Simulation summary

When an isolated Hf atom adsorbed at the B-type ledge of Ir(111) (triangular microfacet geometry) is calculated with transition-state theory on r2SCAN+rVV10 (remark: this method missed its lab check on barriers; the program warned about an electronic state), the k_hop,down per path (T = 25 °C) is 0.00017 s⁻¹, the k_hop,down per path (T = 100 °C) is 0.29 s⁻¹, the k_hop,down per path (T = 250 °C) is 1400 s⁻¹ and the k_hop,down per path (T = 400 °C) is 150000 s⁻¹.
When a stepped Rh(100) surface with a single Ti adatom at a close-packed step is calculated with transition-state theory on r2SCAN+rVV10 with PBEsol's prefactor (remark: this method missed its lab check on barriers; the program warned about an electronic state; the slab's magnetism may be an artefact), the k_hop,down per path (T = 25 °C) is 8.8e-11 s⁻¹, the k_hop,down per path (T = 100 °C) is 2.8e-06 s⁻¹, the k_hop,down per path (T = 250 °C) is 0.39 s⁻¹ and the k_hop,down per path (T = 400 °C) is 270 s⁻¹.
When a single Fe adatom at a close-packed step of fcc Co(100) is calculated with transition-state theory on r2SCAN+rVV10 with RPBE's prefactor (remark: this method missed its lab check on barriers), the k_hop,down per path (T = 25 °C) is 0.0027 s⁻¹, the k_hop,down per path (T = 100 °C) is 2.9 s⁻¹, the k_hop,down per path (T = 250 °C) is 8500 s⁻¹ and the k_hop,down per path (T = 400 °C) is 710000 s⁻¹.
We ran transition-state theory on RPBE with r2SCAN+rVV10's prefactor on an isolated Bi atom adsorbed at the B-type ledge of Au(111) (triangular microfacet geometry) (remark: the same calculation in r2SCAN+rVV10 missed its lab check on barriers) and found that its k_hop,down per path (T = 25 °C) is 360 s⁻¹, its k_hop,down per path (T = 100 °C) is 32000 s⁻¹, its k_hop,down per path (T = 250 °C) is 5.5e+06 s⁻¹ and its k_hop,down per path (T = 400 °C) is 9.4e+07 s⁻¹.